DFT results

gas-phase dissociative electron attachment e⁻ + BMe2(SMe) → BMe(SMe) + CH3⁻ by ωB97M-V//ωB97X-D3(BJ) (remark: not checked against measurements) -> thermochemical threshold energy at 0 K 4.34 eV
the gas-phase dissociative ionization e⁻ + MoCl4(OMe) → MoCl3(OMe) + Cl⁺ + 2 e⁻ by ωB97M-V//ωB97X-D3(BJ) (remark: not checked against measurements) -> thermochemical threshold energy at 0 K 15.22 eV
loss of H⁻ from C2H3 on gas-phase electron attachment to leave neutral C2H2, parent molecule: vinyl radical by r2SCAN-D4//ωB97X-D3(BJ) (remark: not checked against measurements) -> thermochemical threshold energy at 0 K 1.13 eV
gas-phase ion-pair formation e⁻ + GaMeF2 → GaMeF⁺ + F⁻ + e⁻ by r2SCAN-D4//ωB97X-D3(BJ) (remark: not checked against measurements) -> thermochemical threshold energy at 0 K 9.52 eV
TiCl3⁺ + I + 2e⁻ channel in electron ionization of gaseous TiCl3I by r2SCAN-D4//ωB97X-D3(BJ) (remark: not checked against measurements) -> thermochemical threshold energy at 0 K 11.36 eV
the gas-phase dissociative ionization e⁻ + BF3(NHMe2) → BF3 + HNMe2⁺ + 2 e⁻ by PBE0-D3(BJ)//ωB97X-D3(BJ) (remark: not checked against measurements) -> thermochemical threshold energy at 0 K 9.22 eV
dissociative electron attachment to gas-phase SnCl3(OCH2CF3) producing SnCl3⁻ and OCH2CF3 by r2SCAN-D4//ωB97X-D3(BJ) (remark: not checked against measurements) -> thermochemical threshold energy at 0 K -1.07 eV
the gas-phase dissociative electron attachment e⁻ + WF4 → WF3 + F⁻ by B2GP-PLYP-D3(BJ)//ωB97X-D3(BJ) (remark: not checked against measurements; a ground state's spin is unsure) -> thermochemical threshold energy at 0 K 2.12 eV